1. Sr3Pd2P3 (space group Cmcm), (130) surface: r²SCAN work function 3.12 eV
2. SrPdAu4 (space group P-6m2), (11-20) surface: r²SCAN work function 4.22 eV
3. Sr2MnZn2As2O2 (space group I4/mmm), (103) surface: r²SCAN work function 2.05 eV
4. corundum-type titanium sesquioxide (space group R-3c), (01-12) face: r²SCAN work function 2.93 eV; vs observed: Ti2O3 (R-3c): work function 3.9 eV (single crystal, (10-12) face, UHV cleaved)
5. Ba6BiP3 (space group P21/m), (10-3) surface: r2SCAN+rVV10 work function 2.11 eV
6. ψ-Au3In2, (01-11) face: r2SCAN+rVV10 work function 4.42 eV
7. Ti6AuIn (space group Pm-3), (221) surface: PBEsol work function 3.74 eV
8. HgOZr3 (space group Cmcm), (130) face: r2SCAN+rVV10 work function 3.79 eV